Calculated properties

compound & space group & system & experiment & theory & remark & result \\
\hline
FeB-type manganese monoboride & - & +2% (100) biaxial strain, out-of-plane dimension fixed & - & DFT-PBEsol & - & min. optical phonon freq. at Γ (imag. as negative) 229.6 cm-1 \\
tetragonal perovskite strontium hafnium oxide & - & biaxially strained by -0.75% in the (110) plane & - & DFT-PBEsol & - & min. optical phonon freq. at Γ (imag. as negative) -90.17 cm-1; ⟨ε$_∞$⟩ 4.486; orientationally averaged refractive index in the long-wavelength limit 2.118 \\
Sn$_3$CdZnO$_8$ & Cm & uniaxial [010] strain of +1.5%, laterally clamped & - & DFT-PBEsol & - & min. optical phonon freq. at Γ (imag. as negative) 92.49 cm-1 \\
Pb$_3$HgSe$_3$Te & R3m & - & - & DFT (LDA) & - & min. optical phonon freq. at Γ (imag. as negative) 30.48 cm-1 \\
AlSc$_2$Rb$_3$Sb$_3$H$_3$ & R3 & - & - & DFT-PBEsol & - & min. optical phonon freq. at Γ (imag. as negative) 38.36 cm-1; ⟨ε$_∞$⟩ 6.616; orientationally averaged refractive index in the long-wavelength limit 2.572 \\
ZrSc$_2$CaO$_6$ & R3 & - & - & DFT-PBEsol & - & min. optical phonon freq. at Γ (imag. as negative) 172.5 cm-1; ⟨ε$_∞$⟩ 4.558; orientationally averaged refractive index in the long-wavelength limit 2.135; birefringence (n$_e$ − n$_o$) -0.073 \\
CdMgSi$_2$As$_4$ & I$\bar{4}$ & - & - & DFT-PBEsol & - & min. optical phonon freq. at Γ (imag. as negative) 55.38 cm-1 \\
Al$_6$N$_2$P$_2$SbAs & P1 & - & - & DFT-r2SCAN & - & min. optical phonon freq. at Γ (imag. as negative) 91.72 cm-1 \\
Al$_2$LaSb & P4/mmm & - & - & HSE12s & - & min. optical phonon freq. at Γ (imag. as negative) -34.02 cm-1 \\
TiHf$_2$Ba$_3$O$_9$ & P$\bar{3}$m1 & - & - & DFT-PBEsol & - & min. optical phonon freq. at Γ (imag. as negative) 85.64 cm-1; ⟨ε$_∞$⟩ 5.286; mean κ$_{lat}$ (T = 300 K) 5.223 W/(m K); basal-plane (⊥ c) lattice thermal conductivity at T = 300 K 5.158 W/(m K); c-axis κ$_{lat}$ at 300 K 5.352 W/(m K); Tr(κ$_L$)/3 at 300 K with zero isotopic mass variance 5.238 W/(m K) \\
CrInO$_2$ & R$\bar{3}$m & biaxially strained by +1% in the (11$\bar{2}$0) plane & - & DFT-r2SCAN & - & min. optical phonon freq. at Γ (imag. as negative) 68.53 cm-1 \\
RbPbIrH6 & P3m1 & - & - & DFT-r2SCAN & - & min. optical phonon freq. at Γ (imag. as negative) 57.55 cm-1; ⟨ε$_∞$⟩ 4.683; orientationally averaged refractive index in the long-wavelength limit 2.164; birefringence (n$_e$ − n$_o$) -0.500 \\
Al$_5$Ga$_3$As$_8$ & R3m & - & - & DFT-PBEsol & - & min. optical phonon freq. at Γ (imag. as negative) 32.35 cm-1; mean κ$_{lat}$ (T = 300 K) 31.06 W/(m K); basal-plane (⊥ c) lattice thermal conductivity at T = 300 K 34.42 W/(m K); c-axis κ$_{lat}$ at 300 K 24.36 W/(m K); Tr(κ$_L$)/3 at 300 K with zero isotopic mass variance 31.34 W/(m K) \\
Ba$_2$N$_2$F & C2/c & biaxially strained by -1% in the (001) plane & - & PET-MAD-S 1.6 (machine-learned potential) & - & min. optical phonon freq. at Γ (imag. as negative) 62.73 cm-1 \\
InAgSeTe & I2$_1$2$_1$2$_1$ & - & - & DFT-r2SCAN & - & min. optical phonon freq. at Γ (imag. as negative) 24.40 cm-1; mean κ$_{lat}$ (T = 300 K) 1.093 W/(m K); Tr(κ$_L$)/3 at 300 K with zero isotopic mass variance 1.095 W/(m K) \\
ferroelectric lithium metatantalate & R3c & - & thermal conductivity 4.2 W/(m K) (single crystal), thermal conductivity 4.4 W/(m K) (298 K), thermal conductivity 4.4 W/(m K) (trigonal) & PET-OMat-S (machine-learned potential) & - & min. optical phonon freq. at Γ (imag. as negative) 136.4 cm-1; mean κ$_{lat}$ (T = 300 K) 5.758 W/(m K); basal-plane (⊥ c) lattice thermal conductivity at T = 300 K 5.184 W/(m K); c-axis κ$_{lat}$ at 300 K 6.904 W/(m K); Tr(κ$_L$)/3 at 300 K with zero isotopic mass variance 5.769 W/(m K) \\
Fe$_3$Se$_4$ (triiron tetraselenide) & Fd$\bar{3}$m & P = 5 GPa & - & DFT-PBEsol & doubtful & min. optical phonon freq. at Γ (imag. as negative) -71.15 cm-1 \\
In$_5$As$_4$Sb & Imm2 & - & - & PET-OMAD-S (machine-learned potential) & - & min. optical phonon freq. at Γ (imag. as negative) 38.71 cm-1 \\
C15 Laves phase V$_2$Ta & - & +1.6% (111) biaxial strain, out-of-plane dimension fixed & - & DFT-HSE06 & - & min. optical phonon freq. at Γ (imag. as negative) -86.32 cm-1 \\
RuTiK$_2$O$_6$ & Fm$\bar{3}$m & - & - & DFT-PBEsol & - & min. optical phonon freq. at Γ (imag. as negative) 186.7 cm-1; electron-phonon coupling constant λ 0.224; electronic mean free path at T = 300 K 8.174 nm \\
AgMgCsS$_2$ & Cmme & biaxially strained by -3% in the (010) plane & - & DFT-PBEsol & - & min. optical phonon freq. at Γ (imag. as negative) 27.53 cm-1 \\
ceria (cerium(IV) oxide) & - & ε_[110] = +0.8%, uniaxial & - & DFT-PBEsol & - & min. optical phonon freq. at Γ (imag. as negative) 274.4 cm-1 \\
Al$_4$GaN$_2$P$_3$ & I$\bar{4}$m2 & - & - & DFT-PBEsol & - & min. optical phonon freq. at Γ (imag. as negative) 87.35 cm-1 \\
AuKCsP & P2$_1$/m & P = 2 GPa & - & DFT-PBEsol & - & min. optical phonon freq. at Γ (imag. as negative) 42.03 cm-1 \\
Ga$_5$PAsSb$_3$ & R3m & keeping the Al$_5$PAsSb$_3$ lattice & - & SevenNet-0 (machine-learned potential) & - & min. optical phonon freq. at Γ (imag. as negative) 26.06 cm-1 \\
YAl$_2$CNO & R-3m, no. 166 & - & - & DFT-PBEsol & - & min. optical phonon freq. at Γ (imag. as negative) 91.25 cm-1 \\
vacancy-ordered double perovskite Cs2HfBr6 & Fm-3m & on the lattice of Cs2HfCl6 & - & DFT-HSE06 & - & min. optical phonon freq. at Γ (imag. as negative) 36.86 cm-1 \\
Ir$_2$CaSiGe & I4mm & biaxially strained by -1% in the (100) plane & - & DFT-PBEsol & - & min. optical phonon freq. at Γ (imag. as negative) 127.4 cm-1 \\
BaTiAs2 & P63/mmc & +3.6% biaxial strain in the (0001) plane, other dimensions held & - & DFT-HSE06 & - & min. optical phonon freq. at Γ (imag. as negative) 58.94 cm-1 \\
Si7Ge9 & P3m1 & +2.4% uniaxial strain along [0001], other dimensions held & - & DFT-PBEsol & - & min. optical phonon freq. at Γ (imag. as negative) 36.99 cm-1 \\
B1 strontia & - & shear strain of +2.4% between the [001] and [110] directions & - & rigid-ion Morse (force field) & - & min. optical phonon freq. at Γ (imag. as negative) 293.8 cm-1 \\
Ti3GaC & Cmcm & -1.6% uniaxial strain along [001] & - & DFT-PBEsol & - & min. optical phonon freq. at Γ (imag. as negative) 138.7 cm-1 \\